fluorinated monoclinic HfO2(-111), with 18.3 F per nm², surface Hf atom (bonded to 6 F, and to N of the adsorbate; 0.2 Å below the adsorbate-free surface's top heavy atom) beside intact adsorbed HfCp(NMe2)3, coverage 0.76 per nm² by r2SCAN+rVV10 (remark: the surface is metastable, as it has a lower form; a bond of the surface opens) => minimum bond distance r_min(Hf–F) 1.91 angstrom, Hf-F bond length (max) 2.28 angstrom, substrate–adsorbate bond distance d(Hf–N) 2.12 angstrom
titanium (space group P63/mmc, hexagonal), unsupported 2.9-nm-thick nanosheet with (10-11) faces, made, atomic layers: 26, termination: Ti (both surfaces), as-cut outer layer spacing: 0.37 Å by DFT-r2SCAN (remark: not checked against measurements; magnetic here, unlike the bulk, perhaps spuriously) => excess energy with respect to bulk at 0 K 0.146 eV/atom, excess energy per unit nominal surface area at 0 K 1.96 J m-2